First-principles data

## O at an interstitial site in amorphous In-Ga oxide (In:Ga = 2:1 at. ratio), site that at defect charge 0 hosts a peroxo group, with two O–In bonds of 2.10 and 2.12 Å from one O and two of 2.27 and 2.33 Å from the other
HISS results
remark: a learned potential made the glass; not checked against measurements, and a related check on crystals missed; one site in one model
transition level below conduction band (0/-2): 1.21 eV
transition level above valence band (0/-2): 2.26 eV

## (O₂)_i in a-GaZnO (Ga:Zn = 2:1), at a void-edge site hosting molecular O₂ (S = 1) at q = 0, one O coordinated to Zn at 2.49 Å and the other to no metal
HSE06 (relaxed in HSE06) results
remark: a learned potential made the glass; not checked against measurements, and a related check on crystals missed; one site in one model
transition level below conduction band (0/-2): 1.56 eV
transition level below conduction band (0/-1): 1.67 eV
transition level below conduction band (-1/-2): 1.45 eV

## F on O's site in amorphous In-Zn oxide (In:Zn = 2:1), at an O site originally bonded to In at 2.11 Å, In at 2.14 Å, In at 2.16 Å, Zn at 2.39 Å
DFT-HSE06 results
remark: a learned potential made the glass; not checked against measurements; one site in one model; includes a lasting rearrangement of the glass
transition level below conduction band (+1/-1): -1.08 eV

## O at an interstitial site in amorphous In-Zn oxide (In:Zn = 1:1 at. ratio), peroxide when q = 0, with d(O–In) = 2.16, 2.16 Å for one O, d(O–Zn) = 2.01 Å and d(O–In) = 2.23 Å for the other
HSE06 (relaxed in HSE06) results
remark: a learned potential made the glass; not checked against measurements, and a related check on crystals missed; one site in one model
transition level below conduction band (0/-1): -0.03 eV
transition level below conduction band (-1/-2): 1.08 eV
transition level above valence band (0/-2): 1.65 eV
transition level above valence band (0/-1): 2.20 eV
transition level above valence band (-1/-2): 1.09 eV

## one N atom replacing one O atom in amorphous In-Zn oxide (In:Zn atomic ratio 1:3), at an O site with original bond lengths of 1.95, 1.98 and 2.01 Å (Zn–O) and 2.22 Å (In–O)
DFT-HSE06 results
remark: a learned potential made the glass; not checked against measurements, and a related check on crystals missed; the RPA puts such levels lower in energy; one site in one model
transition level below conduction band (+1/-1): 1.04 eV

## an interstitial O2 molecule in amorphous In-Zn oxide (In:Zn = 5:1), at a site beside a void where it rests at charge 0 as a triplet O2 molecule, with O bonded to no metal, and O bonded to no metal
DFT-HSE06 results
remark: a learned potential made the glass; not checked against measurements, and a related check on crystals missed; one site in one model
transition level below conduction band (0/-2): 0.46 eV

## interstitial O in amorphous In-Ga-Zn oxide (In:Ga:Zn = 4:1:1), mean over sites
DFT-r2SCAN results
remark: a learned potential made the glass; not checked against measurements, and a related check on crystals missed; the RPA puts such levels lower in energy
transition level below conduction band (0/-2): 0.57 eV

## O at an interstitial site in amorphous InGaZnO₄ formed by cooling at 270 K/ps, at a site where it rests at charge 0 as a peroxide ion, with O bonded to Ga at 1.98 Å, Ga at 2.12 Å, and O bonded to In at 2.09 Å, In at 2.22 Å
DFT-r2SCAN results
remark: a learned potential made the glass; not checked against measurements, and a related check on crystals missed; a single hole may be bound too weakly; one site in one model; a lower form of another sort isn't counted; the holes would rather be in the valence band
transition level below conduction band (-1/-2): 1.38 eV
transition level above valence band (-1/-2): -0.14 eV